perovskite BaTiO3 with 1 W for Ti and 1 Ba vacancy in 8 formula units, lowest arrangement found, stress-free, space group R3m, pseudocubic axes a ≤ b ≤ c, single domain at 0 K and fixed strain | r2SCAN+rVV10 with PBEsol's Born charges and ε∞ (remark: this method missed its lab check; the cell is polar, so this may be a frozen ferroelectric's response) | smallest principal value of the zero-frequency dielectric tensor: 100 | intermediate principal static relative permittivity: 119 | highest principal value of the static permittivity tensor: 119
perovskite-phase SrZrO<sub>3</sub> with 1 yttrium and 1 tantalum co-substituted for zirconium in every 8 formula units, lowest arrangement found, stress-free, space group P-1, pseudocubic axes a ≤ b ≤ c, single domain at 0 K and fixed strain | r2SCAN+rVV10 with PBEsol's Born charges and ε∞ (remark: this method missed its lab check) | smallest principal value of the zero-frequency dielectric tensor: 31.7 | intermediate principal static relative permittivity: 41.4 | highest principal value of the static permittivity tensor: 45.2